Simulation summary

the gas-phase dissociative electron attachment e⁻ + IrO(OH) → Ir(OH) + O⁻
functional: ωB97M-V//ωB97X-D3(BJ)
remark: not checked against measurements; unsure, as CCSD(T) disagrees; includes a large, rough spin-orbit shift
thermochemical threshold at 0 K: 4.09 eV

gas-phase dissociative ionization e⁻ + InEt2Cl → InEtCl + C2H5⁺ + 2 e⁻
functional: PBE0-D3(BJ)//ωB97X-D3(BJ)
remark: not checked against measurements
thermochemical threshold at 0 K: 10.41 eV

gas-phase dissociative electron attachment e⁻ + MoMeF5 → MoMeF4⁻ + F
functional: B2GP-PLYP-D3(BJ)//ωB97X-D3(BJ)
remark: not checked against measurements
thermochemical threshold at 0 K: 0.46 eV

gas-phase dissociative electron attachment e⁻ + Hdmpd → (CH3)2CCHC(CH2)2 + H⁻, parent molecule: 2,4-dimethyl-1,3-pentadiene
functional: CCSD(T)//ωB97X-D3(BJ)
remark: not checked against measurements
thermochemical threshold at 0 K: 3.06 eV

the gas-phase dissociative ionization e⁻ + PtS → Pt⁺ + S + 2 e⁻
functional: B2GP-PLYP-D3(BJ)//ωB97X-D3(BJ)
remark: not checked against measurements; includes a large, rough spin-orbit shift
thermochemical threshold at 0 K: 13.04 eV

the gas-phase dissociative ionization e⁻ + InCl2Br → InCl2⁺ + Br + 2 e⁻
functional: B2GP-PLYP-D3(BJ)//ωB97X-D3(BJ)
remark: not checked against measurements
thermochemical threshold at 0 K: 11.28 eV

the gas-phase dissociative electron attachment e⁻ + RuH(PF3)3 → RuH(PF3)2⁻ + PF3
functional: PBE0-D3(BJ)//ωB97X-D3(BJ)
remark: not checked against measurements
thermochemical threshold at 0 K: -0.39 eV

gas-phase dissociative ionization e⁻ + ZrF4(NMe3) → ZrF3(NMe3) + F⁺ + 2 e⁻
functional: r2SCAN-D4//ωB97X-D3(BJ)
remark: not checked against measurements
thermochemical threshold at 0 K: 24.27 eV

the gas-phase dissociative ionization e⁻ + toluene → Ph + CH3⁺ + 2 e⁻
functional: B2GP-PLYP-D3(BJ)//ωB97X-D3(BJ)
remark: this method's mean absolute error is over its lab check's limit
thermochemical threshold at 0 K: 14.12 eV

reaction ZrF(OH)(g) + e⁻ → ZrF⁺(g) + OH(g) + 2e⁻
functional: ωB97M-V//ωB97X-D3(BJ)
remark: not checked against measurements; a ground state's spin is unsure
thermochemical threshold at 0 K: 12.16 eV

the gas-phase ion-pair formation e⁻ + YH(vinyl)2 → Y(vinyl)2⁺ + H⁻ + e⁻
functional: PBE0-D3(BJ)//ωB97X-D3(BJ)
remark: not checked against measurements
thermochemical threshold at 0 K: 7.67 eV

gas-phase dissociative electron attachment e⁻ + SnMeI → SnMe + I⁻
functional: r2SCAN-D4//ωB97X-D3(BJ)
remark: not checked against measurements
thermochemical threshold at 0 K: -0.17 eV

BiO⁺ formation from gas-phase BiOCl (e⁻ + BiOCl → BiO⁺ + Cl + 2e⁻)
functional: r2SCAN-D4//ωB97X-D3(BJ)
remark: not checked against measurements
thermochemical threshold at 0 K: 11.25 eV

gas-phase dissociative electron attachment e⁻ + SnH2Me2 → SnHMe2 + H⁻
functional: ωB97M-V//ωB97X-D3(BJ)
remark: not checked against measurements
thermochemical threshold at 0 K: 2.48 eV

gas-phase dissociative electron attachment e⁻ + AlCl2(StBu) → AlCl(StBu)⁻ + Cl
functional: r2SCAN-D4//ωB97X-D3(BJ)
remark: not checked against measurements
thermochemical threshold at 0 K: 3.07 eV

RhI⁻ formation by electron attachment to gas-phase RhI2 with loss of a neutral iodine atom
functional: PBE0-D3(BJ)//ωB97X-D3(BJ)
remark: not checked against measurements; a ground state's spin is unsure
thermochemical threshold at 0 K: 0.54 eV

the gas-phase dissociative electron attachment e⁻ + HfHCl → HfCl⁻ + H
functional: PBE0-D3(BJ)//ωB97X-D3(BJ)
remark: not checked against measurements
thermochemical threshold at 0 K: 2.36 eV

the gas-phase dissociative ionization e⁻ + Zr(NCO)(OMe)3 → Zr(OMe)3⁺ + NCO + 2 e⁻
functional: r2SCAN-D4//ωB97X-D3(BJ)
remark: not checked against measurements
thermochemical threshold at 0 K: 10.97 eV

NiO⁺ formation from gas-phase NiOCl (e⁻ + NiOCl → NiO⁺ + Cl + 2e⁻)
functional: r2SCAN-D4//ωB97X-D3(BJ)
remark: not checked against measurements
thermochemical threshold at 0 K: 13.05 eV

electron-impact fragmentation of SnClI gas into the cation SnCl⁺ and the atomic anion I⁻
functional: ωB97M-V//ωB97X-D3(BJ)
remark: not checked against measurements
thermochemical threshold at 0 K: 6.82 eV

electron-induced ion-pair dissociation of gaseous SnF3(NH2) into NH2⁺ and SnF3⁻
functional: r2SCAN-D4//ωB97X-D3(BJ)
remark: not checked against measurements
thermochemical threshold at 0 K: 9.96 eV

dissociative electron capture by gaseous RhI3 to give RhI2 + I⁻
functional: B2GP-PLYP-D3(BJ)//ωB97X-D3(BJ)
remark: not checked against measurements; the double hybrid and the other functionals disagree; a ground state's spin is unsure
thermochemical threshold at 0 K: -0.64 eV

reaction Al(OH)2(g) + e⁻ → Al(OH)⁺(g) + OH(g) + 2e⁻
functional: ωB97M-V//ωB97X-D3(BJ)
remark: not checked against measurements
thermochemical threshold at 0 K: 12.23 eV

gas-phase ion-pair formation e⁻ + AlCl3(NHMe2) → AlCl3⁻ + HNMe2⁺ + e⁻
functional: CCSD(T)//ωB97X-D3(BJ)
remark: not checked against measurements
thermochemical threshold at 0 K: 8.86 eV